First-principles data

Zr2TiN3 (space group P-3m1, trigonal) by GGA-PBEsol -> density of states within about 0.2 eV of the Fermi level 0.339 states/eV per atom
NaLiY2Se4 (space group C2/m) by MACE-MPA-0 (machine-learned potential) -> bulk modulus 38 GPa
Zn2SiGeN4 (space group Pc) by GGA-PBE -> hole mass (harmonic mean over directions) 0.658 m_e
In5PAs4 (space group Cm, monoclinic), substitutional Si on the As site (SiAs) (site 1 of 4), 1 in 12 by r²SCAN -> lattice constant a 7.430 Å, lattice constant b 4.290 Å, lattice constant c 17.67 Å, mean distance from the doped site to its 4 nearest neighbours 2.568 Å, change in volume per atom -0.175 %
Hg2STe (11-20) surface (space group R3m, rhombohedral), 6.5 Å film by DFT-LDA -> mean distance to the nearest neighbour 2.545 Å, distance between the film's outermost nuclei 4.976 Å, shortest distance between two atoms 2.445 Å
germanium selenide, 2D sheet by optB86b-vdW -> electron affinity 3.45 eV
TiVO4 (space group Pc), (010) surface, 9.1 Å film by GGA-PBEsol (remark: doubtful) -> density of states within about 0.2 eV of the Fermi level 0.234 states/eV per atom, spin polarisation near the Fermi level 97.65 %
HfPt2SeS4Te (space group Cm, monoclinic) by PBE+D3(BJ) -> energy of mixing from HfPt2Se5Te and HfPt2S5Te in the Cm structure -17.45 meV/atom
HfZrTiSnS8, sheet by vdW-DF-C09 -> ionization potential 6.22 eV
fcc silver (001) surface, 12.2 Å film by SCC-DFTB (tight binding) -> surface energy 1.19 J/m2 [experiment: Ag (Fm-3m): mean surface energy 1.14 J/m²]
In6Al2P6SbAs (space group Cm) by GGA-PBEsol -> density 4.626 g/cm³, mean distance to the nearest neighbour 2.461 Å, lattice constant a 11.71 Å, lattice constant b 8.288 Å, lattice constant c 8.324 Å, β of the conventional cell 90.17 °
GaAl2NAs2 (space group Imm2), (100) surface, 3.8 Å film by DFT-LDA -> ionization potential 5.75 eV
BaBi2O4, 2D sheet by HSEsol -> theoretical band gap 3.98 eV
MoSeTe (space group P63mc), neutral Mo interstitial, 24-atom cell, from the pure elements by DFT-LDA (remark: doubtful: it includes the strain energy of another functional's geometry) -> formation energy 2.66 eV
Ga3AsSb2 (space group I-4m2), (100) surface, 4.2 Å film by HSE -> electron affinity 3.75 eV
InGaAsSb (space group P3m1, trigonal) by MACE-MPA-0 (machine-learned potential) -> volume 30.2 Å³/atom